Computed values

With r²SCAN+rVV10, we obtain for C4H12Cl4S2Zr [Cc] an average volume of zirconium atoms by Bader partitioning of 12.2 Å^3, an average volume of carbon atoms by Bader partitioning of 11.0 Å^3, an average volume of hydrogen atoms by Bader partitioning of 6.5 Å^3, an average volume of sulfur atoms by Bader partitioning of 23.1 Å^3 and an average volume of chlorine atoms by Bader partitioning of 33.1 Å^3.

With r²SCAN+rVV10, we obtain for Li4Ra3As4 (lithium radium arsenide) [Immm] an average volume of lithium atoms by Bader partitioning of 4.2 Å^3, an average volume of radium atoms by Bader partitioning of 31.4 Å^3 and an average volume of arsenic atoms by Bader partitioning of 42.8 Å^3.

With DFT (r2SCAN), we obtain for intermetallic Ba4Pt2Zn [Cm] an average volume of barium atoms by Bader partitioning of 34.7 Å^3, an average volume of platinum atoms by Bader partitioning of 38.9 Å^3 and an average volume of zinc atoms by Bader partitioning of 40.2 Å^3.

Calculations on (H3O)4(SO4)2·9H2O [Cm] with r²SCAN+rVV10 yield an average volume of hydrogen atoms by Bader partitioning of 1.5 Å^3, an average volume of sulfur atoms by Bader partitioning of 3.6 Å^3 and an average volume of oxygen atoms by Bader partitioning of 17.9 Å^3.

Calculations on intermetallic Hf3Cu4Ga4 [Immm] with DFT (r2SCAN) yield an average volume of hafnium atoms by Bader partitioning of 14.9 Å^3, an average volume of copper atoms by Bader partitioning of 14.1 Å^3 and an average volume of gallium atoms by Bader partitioning of 17.1 Å^3.

Calculations on intermetallic Y6Fe2Au [Immm] with DFT (r2SCAN) yield an average volume of yttrium atoms by Bader partitioning of 21.5 Å^3, an average volume of iron atoms by Bader partitioning of 27.9 Å^3 and an average volume of gold atoms by Bader partitioning of 42.3 Å^3.

Calculations on intermetallic Ti3Ni2Ir [Cmmm] with DFT (r2SCAN) yield an average volume of titanium atoms by Bader partitioning of 9.8 Å^3, an average volume of nickel atoms by Bader partitioning of 16.4 Å^3 and an average volume of iridium atoms by Bader partitioning of 21.3 Å^3.

Calculations on Mg3Ni2Si3 (magnesium nickel silicide) [Cmcm] with DFT (r2SCAN) yield an average volume of magnesium atoms by Bader partitioning of 5.9 Å^3, an average volume of nickel atoms by Bader partitioning of 18.0 Å^3 and an average volume of silicon atoms by Bader partitioning of 22.3 Å^3.

With DFT (r2SCAN), we obtain for Mg2Cu2Al3 [C2/m] an average volume of magnesium atoms by Bader partitioning of 6.6 Å^3, an average volume of copper atoms by Bader partitioning of 27.4 Å^3 and an average volume of aluminum atoms by Bader partitioning of 15.2 Å^3.

Calculations on intermetallic Ba6IrPtAu2 [R3] with DFT (r2SCAN) yield an average volume of barium atoms by Bader partitioning of 36.3 Å^3, an average volume of iridium atoms by Bader partitioning of 45.2 Å^3, an average volume of platinum atoms by Bader partitioning of 45.5 Å^3 and an average volume of gold atoms by Bader partitioning of 49.1 Å^3.

Calculations on Hf6CrSi2 (hafnium chromium silicide) [P-62m] with DFT (r2SCAN) yield an average volume of hafnium atoms by Bader partitioning of 16.9 Å^3, an average volume of chromium atoms by Bader partitioning of 21.0 Å^3 and an average volume of silicon atoms by Bader partitioning of 24.5 Å^3.

Calculations on V2Mo4Ge3C3 [C2/c] with DFT (r2SCAN) yield an average volume of vanadium atoms by Bader partitioning of 8.9 Å^3, an average volume of molybdenum atoms by Bader partitioning of 13.1 Å^3, an average volume of germanium atoms by Bader partitioning of 17.6 Å^3 and an average volume of carbon atoms by Bader partitioning of 9.9 Å^3.

Calculations on intermetallic Pd3PtAu [P2_1/c] with DFT (r2SCAN) yield an average volume of palladium atoms by Bader partitioning of 14.6 Å^3, an average volume of platinum atoms by Bader partitioning of 16.8 Å^3 and an average volume of gold atoms by Bader partitioning of 16.8 Å^3.

Calculations on La3SnC (lanthanum tin carbide) [P-1] with DFT (r2SCAN) yield an average volume of lanthanum atoms by Bader partitioning of 28.0 Å^3, an average volume of tin atoms by Bader partitioning of 46.6 Å^3 and an average volume of carbon atoms by Bader partitioning of 13.8 Å^3.

With DFT (r2SCAN), we obtain for VWNiIr [Pmmm] an average volume of vanadium atoms by Bader partitioning of 9.2 Å^3, an average volume of tungsten atoms by Bader partitioning of 14.4 Å^3, an average volume of nickel atoms by Bader partitioning of 11.4 Å^3 and an average volume of iridium atoms by Bader partitioning of 18.2 Å^3.

Calculations on intermetallic FePt2Cu [P4/mmm] with DFT (r2SCAN) yield an average volume of iron atoms by Bader partitioning of 9.7 Å^3, an average volume of platinum atoms by Bader partitioning of 17.4 Å^3 and an average volume of copper atoms by Bader partitioning of 10.3 Å^3.

Calculations on intermetallic ScRh2Al [P4/mmm] with DFT (r2SCAN) yield an average volume of scandium atoms by Bader partitioning of 9.2 Å^3, an average volume of rhodium atoms by Bader partitioning of 21.4 Å^3 and an average volume of aluminum atoms by Bader partitioning of 7.2 Å^3.

Calculations on intermetallic Ag12Zn2Ga5 [C2/m] with DFT (r2SCAN) yield an average volume of silver atoms by Bader partitioning of 18.0 Å^3, an average volume of zinc atoms by Bader partitioning of 13.6 Å^3 and an average volume of gallium atoms by Bader partitioning of 16.2 Å^3.

Calculations on BaSrAl2Ge2 [P-3m1] with DFT (r2SCAN) yield an average volume of barium atoms by Bader partitioning of 29.9 Å^3, an average volume of strontium atoms by Bader partitioning of 20.7 Å^3, an average volume of aluminum atoms by Bader partitioning of 16.3 Å^3 and an average volume of germanium atoms by Bader partitioning of 39.3 Å^3.

With DFT (r2SCAN), we obtain for intermetallic Y2ZrRu3 [Cmmm] an average volume of yttrium atoms by Bader partitioning of 14.1 Å^3, an average volume of zirconium atoms by Bader partitioning of 13.6 Å^3 and an average volume of ruthenium atoms by Bader partitioning of 23.5 Å^3.

Calculations on intermetallic MgCoRuSn [F-43m] with DFT (r2SCAN) yield an average volume of magnesium atoms by Bader partitioning of 5.1 Å^3, an average volume of cobalt atoms by Bader partitioning of 15.3 Å^3, an average volume of ruthenium atoms by Bader partitioning of 21.6 Å^3 and an average volume of tin atoms by Bader partitioning of 18.1 Å^3.

Calculations on Li5AgS3 (lithium silver sulfide) [C2/c] with DFT (r2SCAN) yield an average volume of lithium atoms by Bader partitioning of 3.6 Å^3, an average volume of silver atoms by Bader partitioning of 22.3 Å^3 and an average volume of sulfur atoms by Bader partitioning of 35.2 Å^3.

Calculations on intermetallic Ti2Ir3Zn2 [C2/m] with DFT (r2SCAN) yield an average volume of titanium atoms by Bader partitioning of 8.9 Å^3, an average volume of iridium atoms by Bader partitioning of 20.4 Å^3 and an average volume of zinc atoms by Bader partitioning of 12.5 Å^3.

Calculations on TlMnPuBr6 [P-31c] with r²SCAN+U yield an average volume of thallium atoms by Bader partitioning of 34.6 Å^3, an average volume of manganese atoms by Bader partitioning of 12.5 Å^3, an average volume of plutonium atoms by Bader partitioning of 21.7 Å^3 and an average volume of bromine atoms by Bader partitioning of 40.9 Å^3.

Calculations on Mn5SnCl12 (manganese tin chloride) [C2/m] with r²SCAN+U+rVV10 yield an average volume of manganese atoms by Bader partitioning of 11.4 Å^3, an average volume of tin atoms by Bader partitioning of 21.2 Å^3 and an average volume of chlorine atoms by Bader partitioning of 29.2 Å^3.

Calculations on SrCaPd4In2 [P-6m2] with DFT (r2SCAN) yield an average volume of strontium atoms by Bader partitioning of 19.8 Å^3, an average volume of calcium atoms by Bader partitioning of 13.7 Å^3, an average volume of palladium atoms by Bader partitioning of 24.4 Å^3 and an average volume of indium atoms by Bader partitioning of 22.9 Å^3.

Calculations on Mo3N2 (molybdenum nitride) [R-3c] with DFT (r2SCAN) yield an average volume of molybdenum atoms by Bader partitioning of 13.2 Å^3 and an average volume of nitrogen atoms by Bader partitioning of 8.6 Å^3.

With r²SCAN+rVV10, we obtain for La7ReBr12 (lanthanum rhenium bromide) [R-3] an average volume of lanthanum atoms by Bader partitioning of 24.0 Å^3, an average volume of rhenium atoms by Bader partitioning of 36.6 Å^3 and an average volume of bromine atoms by Bader partitioning of 41.5 Å^3.

With DFT (r2SCAN), we obtain for Na5OsO6 (sodium osmium oxide) [C2/m] an average volume of sodium atoms by Bader partitioning of 7.9 Å^3, an average volume of osmium atoms by Bader partitioning of 9.6 Å^3 and an average volume of oxygen atoms by Bader partitioning of 15.4 Å^3.

With DFT (r2SCAN), we obtain for intermetallic Ba3Pt2Sn4 [C2/m] an average volume of barium atoms by Bader partitioning of 29.2 Å^3, an average volume of platinum atoms by Bader partitioning of 34.0 Å^3 and an average volume of tin atoms by Bader partitioning of 33.4 Å^3.

With r²SCAN+U, we obtain for BiCoPtO6 (bismuth cobalt platinum oxide) [P-31c] an average volume of bismuth atoms by Bader partitioning of 14.6 Å^3, an average volume of cobalt atoms by Bader partitioning of 7.0 Å^3, an average volume of platinum atoms by Bader partitioning of 11.8 Å^3 and an average volume of oxygen atoms by Bader partitioning of 11.4 Å^3.

With DFT (r2SCAN), we obtain for intermetallic Mg2Pd3Ag [P-3m1] an average volume of magnesium atoms by Bader partitioning of 5.5 Å^3, an average volume of palladium atoms by Bader partitioning of 22.1 Å^3 and an average volume of silver atoms by Bader partitioning of 17.2 Å^3.